Computed values

S2Zr (space group P6_3mc), at the lattice parameters of VS2 / PBEsol+SOC / density of states within about 0.2 eV of the Fermi level 0.304 states/eV per atom
BaCuGa3 (space group I4mm) / r²SCAN / density of states within about 0.2 eV of the Fermi level 0.390 states/eV per atom / Drude plasma energy (mean over directions) 5.524 eV / Drude plasma energy (in the basal plane) 6.007 eV / Drude plasma energy (along c) 4.403 eV / resistivity times mean free path, ρλ (mean over directions) 13.21 10⁻¹⁶ Ω m² / resistivity times mean free path, ρλ (in the basal plane) 11.05 10⁻¹⁶ Ω m²
HfMgZn (space group P4/nmm) / r²SCAN / density of states within about 0.2 eV of the Fermi level 0.467 states/eV per atom
IrNiPt2Ta2Zn2 (space group C222), +1.6% (001) biaxial strain / LDA / density of states within about 0.2 eV of the Fermi level 0.605 states/eV per atom / energy relative to the unstrained cell 10.69 meV/atom / mean in-plane stress, positive in tension 7.395 GPa
GaNb2Ti (space group P4_2/mmc) / HSEsol / density of states within about 0.2 eV of the Fermi level 0.828 states/eV per atom
Pt2RhSc (space group P4/mmm), +2% [100] uniaxial strain, lateral dimensions fixed / HISS / density of states within about 0.2 eV of the Fermi level 0.560 states/eV per atom / mean Fermi velocity 5.914 10⁵ m/s / energy relative to the unstrained cell 6.167 meV/atom / uniaxial stress, positive in tension 6.388 GPa
AuMgSe4Zn2 (space group I-42m) / PBEsol / density of states within about 0.2 eV of the Fermi level 0.582 states/eV per atom
Heusler AlRu2Ti / PBEsol / density of states within about 0.2 eV of the Fermi level 0.910 states/eV per atom / mean Fermi velocity 3.432 10⁵ m/s
Au2HgScSi2 (space group P-6m2), (0001)-plane biaxial strain: +4.5%, cell clamped out of plane / WC / density of states within about 0.2 eV of the Fermi level 0.310 states/eV per atom
Mn3Nb2Ta (space group P4/mmm) / PBEsol / density of states within about 0.2 eV of the Fermi level 0.339 states/eV per atom / shear modulus (Hill average) 103.3 GPa / Young's modulus (Hill average) 271.9 GPa / elastic constant C11 475.9 GPa / elastic constant C12 133.2 GPa / elastic constant C13 131.3 GPa
AuAgCu2 (space group P4/mmm) / vdW-DF-cx / density of states within about 0.2 eV of the Fermi level 0.264 states/eV per atom / mean Fermi velocity 8.779 10⁵ m/s
B3N2Sb (space group P3m1) / BEEF-vdW / density of states within about 0.2 eV of the Fermi level 0.160 states/eV per atom
B3InSb4 (space group R3m), at 10 GPa / HSE06 / density of states within about 0.2 eV of the Fermi level 0.220 states/eV per atom
CuTa4 (space group Fmmm) / PBEsol / density of states within about 0.2 eV of the Fermi level 1.010 states/eV per atom / shear modulus (Hill average) 54.71 GPa / Young's modulus (Hill average) 150.2 GPa / Poisson's ratio (Hill average) 0.373 / longitudinal speed of sound in a polycrystal 4.123 km/s / transverse speed of sound in a polycrystal 1.858 km/s
Ti3N (space group R-3c) / PBEsol / density of states within about 0.2 eV of the Fermi level 0.788 states/eV per atom / shear modulus (Hill average) 85.57 GPa / Young's modulus (Hill average) 219.3 GPa / elastic constant C11 281.6 GPa / elastic constant C12 104.5 GPa / elastic constant C13 110.8 GPa
C4HfZr3 (space group Cmmm) / HISS / density of states within about 0.2 eV of the Fermi level 0.088 states/eV per atom
Ge4SiSn3 (space group Amm2) / HSE06 / density of states within about 0.2 eV of the Fermi level 0.025 states/eV per atom
Cu2CdPbS2Se2 (space group C2) / r²SCAN / density of states within about 0.2 eV of the Fermi level 0.218 states/eV per atom
AgScSn2 (space group P4/mmm) / WC / density of states within about 0.2 eV of the Fermi level 0.502 states/eV per atom
ErTe2Tl (space group R-3m) / LDA (remark: not the ground state) / density of states within about 0.2 eV of the Fermi level 4.467 states/eV per atom / mean Fermi velocity 0.403 10⁵ m/s / spin polarisation near the Fermi level -93.82 % / largest spin moment on one atom 2.522 μB
AuMg2N (space group R3m) / PBEsol / density of states within about 0.2 eV of the Fermi level 0.130 states/eV per atom
Ga2La4N (space group I4/mmm) / PBEsol / density of states within about 0.2 eV of the Fermi level 0.797 states/eV per atom / shear modulus (Hill average) 16.59 GPa / Young's modulus (Hill average) 45.49 GPa / elastic constant C11 113.5 GPa / elastic constant C12 16.08 GPa / elastic constant C13 48.72 GPa
CHf3N3Nb (space group P4/mmm) / PBEsol / density of states within about 0.2 eV of the Fermi level 0.326 states/eV per atom / shear modulus (Hill average) 179.7 GPa / Young's modulus (Hill average) 445.7 GPa / elastic constant C11 528.3 GPa / elastic constant C12 248.7 GPa / elastic constant C13 101.0 GPa
Ag2La4O (space group I4/mmm) / WC / density of states within about 0.2 eV of the Fermi level 0.814 states/eV per atom
V3Zn (space group Cmmm) / HSE06 / density of states within about 0.2 eV of the Fermi level 0.626 states/eV per atom / mean Fermi velocity 4.628 10⁵ m/s / shear modulus (Hill average) 52.67 GPa / Young's modulus (Hill average) 143.5 GPa / Poisson's ratio (Hill average) 0.362 / longitudinal speed of sound in a polycrystal 5.973 km/s
AuCu (space group Pmmn) / vdW-DF3-opt1 / density of states within about 0.2 eV of the Fermi level 0.275 states/eV per atom / mean Fermi velocity 9.705 10⁵ m/s
NbMoSeTe3 (space group P3m1), -3% biaxial strain in the (0001) plane / rVV10 (remark: doubtful: two programs disagree under rVV10) / density of states within about 0.2 eV of the Fermi level 0.612 states/eV per atom
BOs (space group P-6m2) / HSE06 / density of states within about 0.2 eV of the Fermi level 0.171 states/eV per atom / mean Fermi velocity 10.74 10⁵ m/s
Mo2Ru (space group P4/mmm) / WC / density of states within about 0.2 eV of the Fermi level 1.325 states/eV per atom
B2 AlCo (space group Pm-3m), [001], [110] shear strain component = +1.5% / HSE06 / density of states within about 0.2 eV of the Fermi level 0.199 states/eV per atom / mean Fermi velocity 3.566 10⁵ m/s / energy relative to the unstrained cell 1.331 meV/atom / shear stress 2.569 GPa
AuHf3 (space group Pm-3n) / HSE06 / density of states within about 0.2 eV of the Fermi level 0.692 states/eV per atom
C40 Si2V (space group P6_222), [11-20], [1-100] shear strain component = +2.25% / r²SCAN / density of states within about 0.2 eV of the Fermi level 0.544 states/eV per atom / energy relative to the unstrained cell 3.409 meV/atom / shear stress 3.881 GPa